CaY2HfP4 (space group P2/m), neutral Hf-on-Y antisite (site 1 of 2), 32-atom cell
functional: r2SCAN
mean outward displacement of first-shell atoms from the defect site: -0.119 Å
max. displacement of host atoms: 0.129 Å

orthorhombic Y3SbO7 (space group #63)
functional: RS-DDH
calculated width of the largest electronic gap close to EF: 5.644 eV
calculated ε(lowest unoccupied) − ε(highest occupied): 5.644 eV

2H-SnS2 (space group P-3m1), Pt substituting for Sn, 1 in 9
functional: HSE06+D3(BJ)
remark: doubtful: it includes the strain energy of another functional's geometry
ΔE_sub: 0.1 eV

V2WRh (space group P4/mmm), (110) surface, 4.3 Å film
functional: SevenNet-0 (machine-learned potential)
surface energy per unit area: 2.7 J/m^2

MgMoPd6 (space group P4/mmm)
functional: r²SCAN+D3(BJ)
DOS within ~0.4 eV of EF: 0.543 states/eV per atom

Pb3CdS2Te2 (space group Pm), In substituting for Pb (site 3 of 3), 8.33% In
functional: r2SCAN
calculated width of the largest electronic gap close to EF: 0.451 eV
calculated ε(lowest unoccupied) − ε(highest occupied): 0.000 eV

tetragonal rubidium lithium bromide RbLiBr2 (space group #129)
functional: PBEsol
lowest zone-centre optic mode frequency (negative when imaginary): 29.16 cm-1

monoclinic ScTeSe4 (space group #12), sheet, 2L
functional: rVV10
cleaving energy: 0.4 J/m^2

tetragonal Ta-Co compound TaCo3 (space group #139), (100) surface, thickness t = 5.4 Å
functional: r2SCAN
magnetization M: 0.9 μB/atom

zirconium aluminum nitride Zr3AlN, (110) film, ≈10 Å thick, Al → In substitution at the outermost Al sites
functional: HSE06
calculated band-gap energy: 0.0 eV

calcium oxide (CaO), substitutional strontium impurity at the calcium site (Sr_Ca), 1-in-27 replacement
functional: PBEsol
calculated width of the largest electronic gap close to EF: 3.523 eV
calculated ε(lowest unoccupied) − ε(highest occupied): 3.523 eV
measured: undoped CaO (Fm-3m): band gap 7.0 eV

Cs3SbTe3 (space group R3m)
functional: TASK
hole conductivity effective mass (directional harmonic mean): 2.578 m0

monoclinic cobalt phosphoselenide (CoPSe) (space group #14)
functional: BEEF-vdW
remark: doubtful: it includes the strain energy of another functional's geometry
enthalpy of formation: -0.4 eV per atom

monoclinic barium yttrium fluoride BaYF5 (space group #15)
functional: PBEsol
lattice parameter along the a axis: 4.393 Å
length of lattice vector b: 16.07 Å
unit-cell edge length c: 5.832 Å

cubic V-W compound V3W (space group #225), neutral hydrogen in an interstitial position (H_i), 32-atom simulation cell
functional: r2SCAN
max. displacement of host atoms: 0.092 Å

tetragonal Mg-Sc-Pd compound MgScPd6 (space group #123)
functional: vdW-DF3-opt1
DOS within ~0.4 eV of EF: 0.826 states/eV per atom

tetragonal Sr-Ca-Mg compound SrCa4Mg (space group #123), (101) surface, thickness t = 11.6 Å
functional: PBEsol
DOS within ~0.2 eV of EF: 1.212 states/eV per atom

Pt2PdAu9 (space group P4/mmm)
functional: PBEsol
DOS within ~0.4 eV of EF: 0.450 states/eV per atom

tetragonal Cu4La3SbO4S2Se2 (space group #107)
functional: PBEsol
atomic volume: 16 Å³/atom

tetragonal Ti-Pt-Pd compound Ti2Pt2Pd (space group #127)
functional: HSE06
calculated band-gap energy: 0.0 eV

Zn4SSe3 (space group Cm), (010) surface, 3.9 Å film
functional: BEEF-vdW
E_vac − E_VBM: 6.1 eV

monoclinic Sc-Rh-Pt-In compound ScRh2Pt2In3 (space group #8)
functional: HSEsol
remark: doubtful: it includes the strain energy of another functional's geometry
alloy formation enthalpy from the R-3m parent compounds ScRh4In3 and ScPt4In3: -1.033 meV/atom

hexagonal ZrSeTe (space group #186), sheet, 5L
functional: r²SCAN+D3(BJ)
remark: doubtful: the gap is so narrow that the bands may be crossed or inverted
calculated lowest direct bandgap: 0.634 eV

tetragonal Ti-W compound TiW4 (space group #87), (110) surface, thickness t = 19.9 Å
functional: HSE06
work function Φ: 4.1 eV